With PBE0-D3(BJ)/SMD//B3LYP-D4 with no outer waters, we obtain for the formation of [Pb(C₂H₇NO)₂(H₂O)]²⁺ from [Pb(C₂H₇NO)(H₂O)₄]²⁺ and C₂H₇NO with release of 3 H₂O in aqueous solution (ligand, in any protonation state: ethanolamine) (remark: the same calculation in ωB97M-V/SMD missed its lab check; the method's mean absolute error on like measurements is 10.0 log units) a log stability constant (log₁₀ K) at 25 °C of 6.0.
With r2SCAN-D4/SMD//B3LYP-D4 with no outer waters, we obtain for [Ba(H₂O)₉]²⁺(aq) + NH₃(aq) ⇌ [Ba(NH₃)(H₂O)₈]²⁺(aq) + H₂O (remark: the same calculation in ωB97M-V/SMD missed its lab check; the method's mean absolute error on like measurements is 10.1 log units) a log stability constant (log₁₀ K) at 25 °C of -0.3.
Calculations on the aqueous equilibrium [Pd(H2O)4]²⁺ + I⁻ ⇌ [PdI(H2O)3]⁺ + H2O with ωB97M-V/C-PCM//B3LYP-D4 with no outer waters (remark: the same calculation in ωB97M-V/SMD missed its lab check) yield a log stability constant (log₁₀ K) at 25 °C of 16.5.
Calculations on the aqueous equilibrium [Ag(H2O)4]⁺ + C10H12N2O8⁴⁻ ⇌ [Ag(C10H12N2O8)(H2O)]³⁻ + 3 H2O (ligand, in any protonation state: ethylenediaminetetraacetate) with r2SCAN-D4/SMD//B3LYP-D4 with 12 explicit outer waters (remark: the same calculation in ωB97M-V/SMD missed its lab check; the method's mean absolute error on like measurements is 2.9 log units) yield a log stability constant (log₁₀ K) at 25 °C of 17.9.
Calculations on the aqueous-phase displacement of H₂O from the [Fe(H₂O)₆]²⁺ ion by Br⁻ to form [FeBr(H₂O)₅]⁺ with r2SCAN-D4/SMD//B3LYP-D4 with no outer waters (remark: the same calculation in ωB97M-V/SMD missed its lab check; the method's mean absolute error on like measurements is 10.1 log units) yield a log stability constant (log₁₀ K) at 25 °C of 6.9.
Calculations on the aqueous-phase ligand substitution [Al(C₂H₄NO₂)(H₂O)₄]²⁺ + C₂H₄NO₂⁻ → [Al(C₂H₄NO₂)₂(H₂O)₂]⁺ + 2 H₂O (ligand, in any protonation state: glycinate) with PBE0-D3(BJ)/SMD//B3LYP-D4 with 12 explicit outer waters (remark: the same calculation in ωB97M-V/SMD missed its lab check; the method's mean absolute error on like measurements is 3.3 log units) yield a log stability constant (log₁₀ K) at 25 °C of 7.8.
With ωB97M-V/C-PCM//B3LYP-D4 with no outer waters, we obtain for aqueous Br⁻ association ([Ba(H₂O)₉]²⁺ + Br⁻ = [BaBr(H₂O)₇]⁺ + 2 H₂O) (remark: the same calculation in ωB97M-V/SMD missed its lab check) a log stability constant (log₁₀ K) at 25 °C of 0.9.
With r2SCAN-D4/SMD//B3LYP-D4 with no outer waters, we obtain for the aqueous equilibrium [Sn(CH3N5)(OH)(H2O)2]⁺ + CH2N5⁻ ⇌ [Sn(CH2N5)(CH3N5)(OH)] + 2 H2O (ligand, in any protonation state: 5-aminotetrazolate) (remark: the same calculation in ωB97M-V/SMD missed its lab check; the method's mean absolute error on like measurements is 10.1 log units) a log stability constant (log₁₀ K) at 25 °C of 6.1.
With ωB97M-V/SMD//B3LYP-D4 with no outer waters, we obtain for [GeF(H₂O)₂]⁺(aq) + F⁻(aq) ⇌ [GeF₂(H₂O)](aq) + H₂O (remark: this method missed its lab check; the method's mean absolute error on like measurements is 9.3 log units) a log stability constant (log₁₀ K) at 25 °C of 24.1 and a ΔG° of reaction at 25 °C of -137.8 kJ mol⁻¹.
Calculations on [VO(H₂O)₅]²⁺(aq) + NH₂OH(aq) ⇌ [VO(NH₂OH)(H₂O)₄]²⁺(aq) + H₂O (ligand, in any protonation state: hydroxylamine) with ωB97M-V/SMD//B3LYP-D4 with 12 explicit outer waters (remark: this method missed its lab check; the method's mean absolute error on like measurements is 2.5 log units; a structure keeps a stray imaginary mode) yield a log stability constant (log₁₀ K) at 25 °C of 3.4 and a ΔG° of reaction at 25 °C of -19.3 kJ mol⁻¹.
Calculations on the reaction of [Rh(H₂O)₆]³⁺ with NH₂OH in water to yield [Rh(NH₂OH)(H₂O)₅]³⁺ and H₂O (ligand, in any protonation state: hydroxylamine) with PBE0-D3(BJ)/SMD//B3LYP-D4 with no outer waters (remark: the same calculation in ωB97M-V/SMD missed its lab check; the method's mean absolute error on like measurements is 10.0 log units) yield a log stability constant (log₁₀ K) at 25 °C of 13.3.
With ωB97M-V/C-PCM//B3LYP-D4 with no outer waters, we obtain for the aqueous equilibrium [Cd(C2H7NO)(H2O)4]²⁺ + C2H7NO ⇌ [Cd(C2H7NO)2(H2O)2]²⁺ + 2 H2O (ligand, in any protonation state: ethanolamine) (remark: the same calculation in ωB97M-V/SMD missed its lab check) a log stability constant (log₁₀ K) at 25 °C of 7.0.
With ωB97M-V/C-PCM//B3LYP-D4 with no outer waters, we obtain for the reaction [Pb(CH₂N₅)(H₂O)₄]⁺ + CH₂N₅⁻ ⇌ [Pb(CH₂N₅)₂(H₂O)₃] + H₂O in water (ligand, in any protonation state: 5-aminotetrazolate) (remark: the same calculation in ωB97M-V/SMD missed its lab check) a log stability constant (log₁₀ K) at 25 °C of 3.5.
With PBE0-D3(BJ)/SMD//B3LYP-D4 with no outer waters, we obtain for the formation of [Cu(C₃H₄N₂)₃(H₂O)₂]²⁺ from [Cu(C₃H₄N₂)₂(H₂O)₄]²⁺ and C₃H₄N₂ with release of 2 H₂O in aqueous solution (ligand, in any protonation state: imidazole) (remark: the same calculation in ωB97M-V/SMD missed its lab check; the method's mean absolute error on like measurements is 10.0 log units) a log stability constant (log₁₀ K) at 25 °C of 6.5.
With r2SCAN-D4/SMD//B3LYP-D4 with 12 explicit outer waters, we obtain for the aqueous equilibrium [Co(C3H4N2)2(H2O)4]²⁺ + C3H4N2 ⇌ [Co(C3H4N2)3(H2O)3]²⁺ + H2O (ligand, in any protonation state: imidazole) (remark: the same calculation in ωB97M-V/SMD missed its lab check; the method's mean absolute error on like measurements is 2.9 log units) a log stability constant (log₁₀ K) at 25 °C of 2.7.
Calculations on [Ni(C₃H₄N₂)₂(H₂O)₄]²⁺(aq) + C₃H₄N₂(aq) ⇌ [Ni(C₃H₄N₂)₃(H₂O)₃]²⁺(aq) + H₂O (ligand, in any protonation state: imidazole) with LC-ωPBE-D3(BJ)/SMD//B3LYP-D4 with no outer waters (remark: the same calculation in ωB97M-V/SMD missed its lab check; the method's mean absolute error on like measurements is 10.4 log units) yield a log stability constant (log₁₀ K) at 25 °C of 2.9.